First-principles data

| compound | symmetry | system | measured | functional | remark | calculated largest Eg near the Fermi energy [eV] | calculated E_LUMO − E_HOMO [eV] |
|---|---|---|---|---|---|---|---|
| CuAu-ordered Ga0.5Al0.5As | P-4m2, no. 115 | As_Ga^{0} center, 64-atom supercell | - | HSE06@PBE | - | 0.820 | 0.820 |
| ordered Mg0.5Zn0.5O | P3m1, no. 156 | Ga_Zn center (site 1 of 2), with 12.5% gallium | Mg0.5Zn0.5O (alloy): band gap 4.5 eV (film, metastable solid solution) | GGA-PBEsol | - | 1.290 | 0.000 |
| ordered ZrGe0.5Si0.5O4 | P-4m2, no. 115 | Sb_Zr center, site fraction 1/4 | - | LDA | - | 3.122 | 0.582 |
| ordered In0.375Ga0.5Al0.125P | Pm, no. 6 | P_In^{0} center (site 2 of 3), 32-atom supercell | - | HSE03 | - | 0.869 | 0.869 |
| ordered AlAs0.5Sb0.5 | P1, no. 1 | Vac_Al^{0} center (site 5 of 6), 24-atom supercell | - | LDA | - | 0.253 | 0.000 |
| cristobalite-type BPO4 | - | Zn at the B position, 12.5% Zn doping | - | r²SCAN | - | 7.027 | 0.342 |
| ordered Ga0.8Al0.2As | R3m, no. 160 | - | Ga0.8Al0.2As (alloy, F-43m): band gap 1.76 eV (film, low temperature, -400 mV bias, photocurrent onset) | B3LYP | - | 1.730 | 1.730 |
| ordered In0.5Ga0.25Al0.25N | P3m1, no. 156 | Vac_Al^{0} center, 32-atom supercell | - | GGA-PBEsol | doubtful: the moment doesn't fit the electron count, so bands are partly filled on this k-mesh | 0.482 | 0.000 |
| ordered K0.5Li0.5TaO3 | R3, no. 146 | - | - | HSE06@PBE | - | 4.686 | 4.686 |
| Bi1 Cd1 Cl1 O2 | - | 2D sheet | - | PBEsol+D3 | - | 3.180 | 3.180 |
| ordered CdS0.5Se0.5 | P1, no. 1 | - | - | HSE06+D3(BJ) | - | 1.724 | 1.724 |
| wurtzite InN | P63mc | neutral C interstitial, 36-atom cell | undoped InN (P63mc): band gap 0.7 eV (300 K, direct) | r²SCAN | - | 0.366 | 0.000 |